Simulation summary

full-Heusler ZrCo2Ga, +2% biaxial strain in the (001) plane by PBEsol+SOC => total magnetic moment per atom 0.24 Bohr magnetons per atom
Hf-Sn compound HfSn2 (Cmcm), +1.5% shear strain between [001] and [010] by MACE-MPA-0 (machine-learned potential) => energy relative to the unstrained structure 0.892 meV per atom, shear stress 0.842 GPa
chromium rhodium selenide (CrRh2Se4) (C2/m), spins up-up-down by HSE06 hybrid DFT => total magnetic moment per atom 0.19 Bohr magnetons per atom
LaTaN2O (P3221) by DFT-LDA => atomic volume 12.8 Å3/atom